DFT results

We ran r2SCAN meta-GGA on Si3CSn2 in P3m1, trigonal (+4.5% (0001) biaxial strain, out-of-plane dimension fixed) and found that its mean nearest-neighbor separation is 2.255 Å, its shortest bond length from C to its first coordination sphere is 1.904 Å and its distance from carbon to the furthest atom in its first coordination sphere is 1.904 Å.